Calculated properties

HSE06 run on extra O atom at an interstitial site near the amorphous HfO2/amorphous In3GaZn2O8 interface, 1.0 Å into the amorphous HfO2 from interface 1, bonded to 1 In + 2 O at charge +2, bonded to 1 Hf + 1 In + 1 Zn at charge -2 (remark: one site in one model; a metastable level; this method missed its lab check; includes rebonding) finished: vertical charge transition level above the VBM of amorphous In3GaZn2O8 (charge -1 → -2) = 2.82 eV, reorganization energy in the final charge state, q = -1 → -2 = 1.61 eV, vertical charge transition level above the VBM of amorphous In3GaZn2O8 (charge -2 → -1) = -0.04 eV, reorganization energy in the final charge state, q = -2 → -1 = 1.25 eV, ΔQ (-1/-2) = 5.8 amu^½ Å
HSE06 run on an O vacancy near the interface of amorphous Al2O3 on amorphous In3GaZn2O8, 5.2 Å into the amorphous Al2O3 from interface 1, at a site bonded to 4 Al (remark: one site in one model; one charge is only metastable; this method missed its lab check; includes rebonding) finished: vertical charge transition level above the VBM of amorphous In3GaZn2O8 (charge 0 → +1) = 1.51 eV, reorganization energy in the final charge state, q = 0 → +1 = 1.65 eV, ΔQ (+1/0) = 4.0 amu^½ Å